Computed values

| formula | symmetry | case | method | result |
|---|---|---|---|---|
| Y2CoRu3P4 | C222 | - | HSE06 | lowest optical phonon at the zone centre (negative if imaginary) 112.9 cm⁻¹ |
| MgSbSe2I | C2/m | under uniaxial strain of +1.6% in the [100] direction | r2SCAN | lowest optical phonon at the zone centre (negative if imaginary) 38.79 cm⁻¹; mean electronic relative permittivity 7.620; long-wavelength refractive index (mean over directions) 2.760 |
| PtGeS2Se | C2/m | - | r2SCAN+rVV10 | lowest optical phonon at the zone centre (negative if imaginary) 38.92 cm⁻¹ |
| Ag2MgGeS2Se2 | Fmm2 | - | r2SCAN | lowest optical phonon at the zone centre (negative if imaginary) 40.23 cm⁻¹ |
| CuAu-ordered CuInS2 | P-4m2 | -1.5% (110) biaxial strain | SevenNet-l3i5+D3(BJ) (machine-learned potential) | lowest optical phonon at the zone centre (negative if imaginary) 55.06 cm⁻¹ |
| ordered In0.5Al0.5As0.5Sb0.5 | R3m | - | PBEsol | lowest optical phonon at the zone centre (negative if imaginary) 32.02 cm⁻¹ |
| ordered Mg0.5Hg0.5Te | P3m1 | - | SG4 | lowest optical phonon at the zone centre (negative if imaginary) 23.88 cm⁻¹ |
| Pt2Pd3 | I4/mmm | (110) biaxial strain, ε∥ = +1.5%, ε⊥ = 0 | EAM (force field) | lowest optical phonon at the zone centre (negative if imaginary) 54.60 cm⁻¹ |